compound  symmetry  system  measured  functional  calculated electronic band gap [eV]
zinc-blende ZnSe  F-43m  -0.75% equibiaxial strain in (001)  unstrained ZnSe (F-43m): band gap = 2.71 eV (298 K)  HSE06@PBE  2.38